According to r²SCAN, La on Zr's site next to interstitial H in monoclinic ZrO2 [P21/c] (charge -2) (remark: such values missed their lab check) has an initial-state chemical shift of the oxygen 1s binding energy for one atom 1.9 Å from the centre of the defect, referenced to the perfect lattice of -0.76 eV, an initial-state chemical shift of the oxygen 1s binding energy for one atom 2.1 Å from the centre of the defect, referenced to the perfect lattice of -0.66 eV, an initial-state chemical shift of the oxygen 1s binding energy for one atom 2.7 Å from the centre of the defect, referenced to the perfect lattice of -0.44 eV, an initial-state O 1s core-level binding-energy shift relative to the perfect crystal (single atom 2.8 Å from the defect center, lower value of the 2 inequivalent sites at that distance) of -0.55 eV, an initial-state chemical shift of the oxygen 1s binding energy, referenced to the perfect lattice, for the atom with the higher value of 2 distinct kinds lying 2.8 Å from the centre of the defect of -0.28 eV and an initial-state chemical shift of the oxygen 1s binding energy for one atom 2.9 Å from the centre of the defect, referenced to the perfect lattice of -0.19 eV. According to r²SCAN, the (Li_i + C_O) complex in baddeleyite-type HfO2 (q = -1, 4-fold coordinated O site, host O–Hf bond lengths 2.14–2.25 Å) (remark: such values missed their lab check) has an initial-state chemical shift of the oxygen 1s binding energy for one atom 2.2 Å from the centre of the defect, referenced to the perfect lattice of -0.02 eV, an initial-state chemical shift of the oxygen 1s binding energy for one atom 2.3 Å from the centre of the defect, referenced to the perfect lattice of -0.20 eV, an initial-state chemical shift of the oxygen 1s binding energy, referenced to the perfect host, for the atom with the 3rd highest value among 3 distinct kinds located 2.6 Å from the centre of the defect of -0.37 eV, an initial-state ΔEB(O 1s) w.r.t. perfect crystal (one atom at r = 2.6 Å from defect center, 2nd highest value of 3 site types at this r) of -0.14 eV, an initial-state O 1s BE shift vs. pristine bulk (one atom at 2.6 Å from the defect center, highest-valued of 3 distinct environments there) of -0.04 eV and an initial-state chemical shift of the oxygen 1s binding energy for one atom 2.7 Å from the centre of the defect, referenced to the perfect lattice of -0.30 eV. At the r²SCAN level, C on O's site next to Y on Zr's site in HfZrO4 [Pc] (polar orthorhombic phase, Hf and Zr in alternate (001) planes, charge +1, on the O site with 2 Zr at 2.04 to 2.16 Å and 1 Hf at 2.13 Å) (remark: such values missed their lab check) shows an initial-state chemical shift of the oxygen 1s binding energy for one atom 4.4 Å from the centre of the defect, referenced to the perfect lattice of 0.36 eV and an initial-state chemical shift of the oxygen 1s binding energy for one atom 4.9 Å from the centre of the defect, referenced to the perfect lattice of 0.46 eV. At the r²SCAN level, the (Mg_In + Mg_In) complex in bixbyite In2O3 [No. 206] (q = 0, 6-fold coordinated In site, host In–O bond lengths 2.13–2.23 Å) (remark: such values missed their lab check) shows an initial-state chemical shift of the oxygen 1s binding energy for one atom 1.1 Å from the centre of the defect, referenced to the perfect lattice of -0.82 eV, an initial-state chemical shift of the oxygen 1s binding energy for one atom 2.0 Å from the centre of the defect, referenced to the perfect lattice of 1.83 eV, an initial-state chemical shift of the oxygen 1s binding energy for one atom 2.6 Å from the centre of the defect, referenced to the perfect lattice of -0.50 eV, an initial-state O 1s core-level binding-energy shift relative to the perfect crystal (single atom 2.8 Å from the defect center, lower value of the 2 inequivalent sites at that distance) of -0.54 eV, an initial-state chemical shift of the oxygen 1s binding energy, referenced to the perfect lattice, for the atom with the higher value of 2 distinct kinds lying 2.8 Å from the centre of the defect of -0.22 eV and an initial-state O 1s core-level binding-energy shift relative to the perfect crystal (single atom 3.0 Å from the defect center, lower value of the 2 inequivalent sites at that distance) of -0.47 eV. According to r²SCAN, the (V_O + Ge_Y) complex in cubic O3Y2 [No. 206] (q = -1, 6-fold coordinated Y site, host Y–O bond lengths 2.25–2.33 Å) (remark: such values missed their lab check) has an initial-state chemical shift of the oxygen 1s binding energy for one atom 3.7 Å from the centre of the defect, referenced to the perfect lattice of -0.05 eV, an initial-state chemical shift of the oxygen 1s binding energy for one atom 4.6 Å from the centre of the defect, referenced to the perfect lattice of -0.20 eV and an initial-state chemical shift of the oxygen 1s binding energy for one atom 5.7 Å from the centre of the defect, referenced to the perfect lattice of -0.45 eV. According to r²SCAN, the (H_i + F_O) complex in hexagonal GeO2 (net charge 0 e) (remark: such values missed their lab check) has an initial-state chemical shift of the oxygen 1s binding energy for one atom 3.2 Å from the centre of the defect, referenced to the perfect lattice of 0.09 eV, an initial-state chemical shift of the oxygen 1s binding energy for one atom 3.3 Å from the centre of the defect, referenced to the perfect lattice of -0.10 eV, an initial-state O 1s core-level binding-energy shift relative to the perfect crystal (single atom 3.4 Å from the defect center, lower value of the 2 inequivalent sites at that distance) of -0.25 eV, an initial-state chemical shift of the oxygen 1s binding energy, referenced to the perfect lattice, for the atom with the higher value of 2 distinct kinds lying 3.4 Å from the centre of the defect of 0.01 eV, an initial-state chemical shift of the germanium 2p binding energy for one atom 3.4 Å from the centre of the defect, referenced to the perfect lattice of 0.11 eV and an initial-state chemical shift of the oxygen 1s binding energy for one atom 3.6 Å from the centre of the defect, referenced to the perfect lattice of -0.10 eV. According to r²SCAN, Si on La's site next to a vacancy of O in hexagonal La2O3 [P-3m1] (charge +3, on the O site with 6 La at 2.73 Å and the O site with 4 La at 2.37 to 2.45 Å) (remark: such values missed their lab check) has an initial-state chemical shift of the oxygen 1s binding energy for one atom 4.7 Å from the centre of the defect, referenced to the perfect lattice of 0.98 eV, an initial-state chemical shift of the oxygen 1s binding energy for one atom 5.0 Å from the centre of the defect, referenced to the perfect lattice of 0.36 eV and an initial-state chemical shift of the oxygen 1s binding energy for one atom 5.1 Å from the centre of the defect, referenced to the perfect lattice of 0.48 eV. At the r²SCAN level, the (Si_Ga + Ca_Ga) complex in monoclinic Ga2O3 (Ga site (6 × O, 1.94–2.07 Å) + Ga site (4 × O, 1.84–1.87 Å), q = 0) (remark: such values missed their lab check) shows an initial-state chemical shift of the oxygen 1s binding energy for one atom 0.9 Å from the centre of the defect, referenced to the perfect lattice of -0.06 eV, an initial-state chemical shift of the oxygen 1s binding energy for one atom 2.2 Å from the centre of the defect, referenced to the perfect lattice of 0.50 eV, an initial-state chemical shift of the oxygen 1s binding energy for one atom 2.4 Å from the centre of the defect, referenced to the perfect lattice of -0.78 eV, an initial-state chemical shift of the oxygen 1s binding energy for one atom 2.5 Å from the centre of the defect, referenced to the perfect lattice of -0.48 eV, an initial-state chemical shift of the oxygen 1s binding energy for one atom 2.8 Å from the centre of the defect, referenced to the perfect lattice of 0.45 eV and an initial-state chemical shift of the oxygen 1s binding energy for one atom 2.9 Å from the centre of the defect, referenced to the perfect lattice of 0.17 eV.